## α-cristobalite SiO2(101) with 4.9 single silanols per nm², etch step (*O)3Si(CH3) + F(g) → (*O)3Si(CH2•) + HF(g) (F• taking H), 1.63 nm² cell
rev-vdW-DF2//r2SCAN+rVV10 results
remark: not checked against measurements
ΔE (separated reactants → separated products): -1.58 eV
reaction energy from the separated reactants to the adsorbed products, before desorption: -2.14 eV
desorption energy of the gaseous reaction product: 0.56 eV

## pristine Mo(110), reaction Ru(C6H6)(chd) → Ru(C6H6)* + chd* (Ru(C6H6)(chd) = (benzene)(1,3-cyclohexadiene)ruthenium), simulation cell cross-section 1.12 nm²
optB88-vdW//r2SCAN+rVV10 results
remark: not checked against measurements
final-state energy with products adsorbed, relative to reactants at infinite separation: -4.55 eV

## the reaction SiIN(CH3)2* → N(CH3)2* + SiI* on Si-terminated C54-TiSi2(111)
optB88-vdW//rev-vdW-DF2 results
remark: not checked against measurements
reaction energy for separately adsorbed reactants and products: 0.21 eV

## surface reaction TiHBr3* + H* → TiBr3* + H2* on the Al-terminated Al3Ti(110) surface
RPBE//rev-vdW-DF2 results
remark: this method puts whole depositions too far uphill; the program warned about an electronic state
reaction energy for separately adsorbed reactants and products: 0.33 eV

## the reaction SiI2OCH3* → CH3O* + SiI2* on Si-terminated TaSi2(10-12)
rev-vdW-DF2 results
remark: not checked against measurements
reaction energy for separately adsorbed reactants and products: 0.04 eV

## reaction Ir(MeCp)(cod)* → Ir(cyclo[C(CH2)CHCHCHCH])(cod)* + H* on Ir(211), cod: 1,5-cyclooctadiene
rev-vdW-DF2 results
remark: this method puts whole depositions too far uphill
reaction energy for separately adsorbed reactants and products: -1.01 eV

## β-Si3N4(0001) with 6.0 OH/nm² and 6.0 NH/nm², reaction N-H* + Hf(NMe2)4 → N-Hf(NMe2)3* + HNMe2 (Hf(NMe2)4 = tetrakis(dimethylamido)hafnium) at a full inhibitor layer of (dimethylamino)trimethylsilane (bound by SiMe3(NMe2) + H* → SiC3H9* + C2H7N; 2.0 per nm²), less one molecule per cell,, simulation cell cross-section 1.50 nm²
ωB97M-V//r2SCAN+rVV10 results
remark: not checked against measurements; other bonds change too; the slab has a lower form
reaction energy between isolated reactants and isolated products: -0.75 eV

## Cl-terminated Si(100)-(2×1), one Cl per surface dimer atom, reaction Cl* + SiH3Me → H* + SiH2MeCl (SiH3Me = methylsilane), simulation cell cross-section 1.18 nm²
optB88-vdW//r2SCAN+rVV10 results
remark: not checked against measurements
final-state energy with products adsorbed, relative to reactants at infinite separation: -0.15 eV
reaction energy between isolated reactants and isolated products: -0.07 eV

## decomposition of surface-bound Al(CH3O)(CH3) to surface-bound Al(CH3O) and CH3 on aluminum-terminated Al3Ta(110)
optB88-vdW//rev-vdW-DF2 results
remark: this method puts whole depositions too far uphill
reaction energy for separately adsorbed reactants and products: 0.89 eV

## CH2(ads) → CH(ads) + H(ads) on Ni-terminated δ-Ni2Si(100) (axes b < a < c)
RPBE//rev-vdW-DF2 results
remark: not checked against measurements
reaction energy for separately adsorbed reactants and products: 0.42 eV

## bare amorphous InGaZnO4, etch step *In + *OH + HBr(g) → *In-Br + H2O(g) (HBr turning OH into H2O, with its Br going to In; once the site has reacted with 1 HBr), 1.16 nm² cell
r2SCAN+rVV10 results
remark: not checked against measurements; one patch of a glass that a learned potential made; other bonds change too; the reference surface relaxed to a lower form
ΔE (separated reactants → separated products): -0.31 eV
reaction energy from the separated reactants to the adsorbed products, before desorption: -1.62 eV
desorption energy of the gaseous reaction product: 1.31 eV

## decomposition of chemisorbed or physisorbed SiH2I to surface-bound SiHI and H on Ni/Si-terminated NiSi(111)
RPBE//rev-vdW-DF2 results
remark: not checked against measurements
reaction energy for separately adsorbed reactants and products: -0.52 eV